Computed values

1. Cd1 Ga4 Mg1 O8 in F4̄3m, No. 216: DFT-PBEsol effective mass of electrons 0.24 m0
2. Zn2Hg2SSe2Te in Pmm2: PET-OMAD-S (machine-learned potential) K_0 55 GPa
3. Hf1 Mo1 S8 Sn2 in C2/m, No. 12, at 0.5 GPa: DFT-PBEsol average volume per atom 22.0 Å³/atom
4. Be2 Cd2 Hg1 S5 in R3m, No. 160: DFT-HSE06 average volume per atom 20.8 Å³/atom
5. hexagonal niobium diboride: DFT-HSE06 (remark: without LO-TO splitting) ω_max(Γ) 819 cm^-1
6. Au1 Cs2 I1 in P4/mmm, No. 123: DFT-PBEsol elastic Debye temperature θ_D 112.7 K
7. Hf1 O4 Ta2 in I4₁/amd, No. 141: DFT-r2SCAN calculated band gap E_g 0.00 eV
8. ordered Ge₀.₆₂₅Si₀.₃₇₅ in R3m, No. 160, under uniaxial strain of -1.2% in the [112̄0] direction: DFT-r2SCAN E(ε) − E(0) 1.537 meV atom⁻¹, uniaxial normal stress (compression negative) -1.910 GPa